DFT results

With PBE, we obtain for TaWN<sub>2</sub> in P4/mmm a calculated band-gap energy of 0.00 eV.
Calculations on ZrGeSi2O8 in C2 (C2 order with 50% unlike pairs) with PBE (remark: doubtful: it includes the strain energy of another functional's geometry) yield an energy relative to the C2 ordering with 100% unlike pairs of -0.430 meV per atom.
Calculations on Y<sub>2</sub>NClI<sub>2</sub> in P-4m2 (on the lattice of La2NClI2) with PBEsol yield a calculated E<sub>g</sub>^dir of 0.772 eV.
With MACE-MPA-0 (machine-learned potential), we obtain for HfZrO4 in P-4m2 (-0.5% biaxial strain in the (001) plane) a lowest optical phonon frequency at Γ (imaginary shown as negative) of 52.79 cm^-1.
Calculations on W<sub>5</sub>Co in Cmmm (at 2.5 GPa) with PBEsol yield a DOS near E<sub>F</sub> (about ±0.2 eV) of 0.908 states/eV per atom, a spin polarization ratio near the Fermi energy of -18.74 % and a largest on-site spin moment of 1.210 μB.
With r²SCAN, we obtain for Pb2BiNbO6 in Amm2 a lattice parameter a of 8.037 Å, a unit-cell edge length b of 6.402 Å, a cell parameter along the c axis of 6.606 Å, a ρ of 7.937 g/cm3, a ⟨d<sub>NN</sub>⟩ of 2.064 Å and a smallest first-neighbour distance of niobium of 1.824 Å.
With GFN1-xTB (tight binding), we obtain for Ge3Si5 in Pmm2 (remark: without LO-TO splitting) an ω<sub>max</sub>(Γ) of 434 cm^-1.
Calculations on AlB2N3 in R32 with SevenNet-0 (machine-learned potential) (remark: doubtful: it includes the strain energy of another functional's geometry) yield a heat of formation of -0.88 eV per atom.
In the lab, MgSiO3 (bridgmanite, Pnma) shows a longitudinal speed of sound of 10.94 km/s. In the lab, MgSiO3 (enstatite, orthorhombic pyroxene) shows a shear modulus of 75.7 GPa (298 K, isotropic average). In the lab, MgSiO3 (orthorhombic) shows a Poisson's ratio of 0.216 (single crystal, 298 K, Hill average from single-crystal elastic constants, Brillouin scattering). In the lab, MgSiO3 (perovskite, Pnma) shows a transverse speed of sound of 6.69 km/s (298 K). In the lab, MgSiO3 (phase not stated) shows a Young's modulus of 90 GPa (ceramic) and a Debye temperature of 710 K. With SevenNet-0 (machine-learned potential), we obtain for MgSiO<sub>3</sub> (magnesium metasilicate) in Imm2 (started as Imm2) a Hill shear modulus of 84.03 GPa, a polycrystalline Young's modulus (Hill) of 214.4 GPa, a Poisson's ratio (Voigt–Reuss–Hill average) of 0.276, a longitudinal sound speed in the polycrystalline material of 8.455 km s⁻¹, a transverse elastic wave velocity in the polycrystal of 4.703 km s⁻¹ and a Θ<sub>D</sub> (elastic) of 756.0 K.
Measurements on unstrained CuS2 (pyrite type, Pa-3) find a density of 4.24 g/cm³. Measurements on unstrained CuS2 (pyrite, Pa-3) find a = 5.79 Å. Calculations on CuS<sub>2</sub> (copper disulfide) in Pa-3 (-2% uniaxial strain along [111]) with r²SCAN yield a lattice parameter a of 5.766 Å, a ρ of 4.425 g/cm3, a ⟨d<sub>NN</sub>⟩ of 2.152 Å, a smallest first-neighbour distance of copper of 2.433 Å, a longest Cu–neighbour distance in the first coordination sphere of 2.457 Å and an average transverse strain of 0.536 %.
Calculations on Ge3Si7 in R3m (-0.8% biaxial strain in the (010) plane) with GFN1-xTB (tight binding) yield a strain energy of 1.521 meV per atom and a half-trace of the in-plane stress tensor (compression negative) of -1.326 GPa.
With PBEsol, we obtain for HfGe<sub>2</sub>Si<sub>3</sub>N<sub>8</sub> in C2 an average distance from the Hf site to its 4 nearest neighbors of 2.004 Å.
Calculations on Mn5Si3 in P63/mcm (+2% uniaxial strain along [11-20]) with MACE-MPA-0 (machine-learned potential) yield a strain energy of 3.218 meV per atom and an axial stress under uniaxial loading (tensile positive) of 4.186 GPa.
Calculations on cubic cesium tin bromide in Pm-3m (-1% uniaxial strain along [110]) with WC yield a calculated band-gap energy of 0.54 eV.
Calculations on L21 Ni<sub>2</sub>CuSn with r²SCAN yield a heat of formation of -0.09 eV per atom.
Calculations on LiDyPd<sub>4</sub> in F-43m with PET-OMat-S (machine-learned potential) yield a mean atomic volume of 17.9 Å^3/atom.
Calculations on Hf<sub>4</sub>Co<sub>7</sub>Ge<sub>6</sub> in Im-3m (-0.75% biaxial strain in the (110) plane) with PET-OMat-S (machine-learned potential) yield a strain energy of 1.774 meV per atom and a half-trace of the in-plane stress tensor (compression negative) of -2.705 GPa.
With HSE06, we obtain for InAl<sub>2</sub>Sb<sub>3</sub> in P3m1 a calculated band-gap energy of 1.52 eV.
Calculations on SnSi<sub>3</sub>C<sub>2</sub>Ge<sub>2</sub> in Pm (at 10 GPa) with r²SCAN yield a DOS near E<sub>F</sub> (about ±0.2 eV) of 0.184 states/eV per atom.
Calculations on PdCu<sub>4</sub>Al<sub>4</sub>Sn in Cm (+1.5% biaxial strain in the (001) plane, other dimensions held) with PET-OMat-S (machine-learned potential) yield a strain energy of 5.096 meV per atom and a half-trace of the in-plane stress tensor (compression negative) of 3.427 GPa.
With GFN1-xTB (tight binding), we obtain for InGaN<sub>2</sub> in Cm (+1% uniaxial strain along [010]) a mean atomic volume of 15.0 Å^3/atom.
Calculations on alpha-cristobalite silica in P4<sub>1</sub>2<sub>1</sub>2 (-1.5% uniaxial strain along [001]) with Vashishta (force field) yield a strain energy of 0.247 meV per atom and an axial stress under uniaxial loading (tensile positive) of -0.373 GPa.
With PBEsol, we obtain for alpha′-Ag3In in Pm-3m (remark: without LO-TO splitting) an ω<sub>max</sub>(Γ) of 158 cm^-1.
With PET-MAD-S 1.6 (machine-learned potential), we obtain for tetragonal germanium dioxide (at 3 GPa) a lowest optical phonon frequency at Γ (imaginary shown as negative) of 165.3 cm^-1.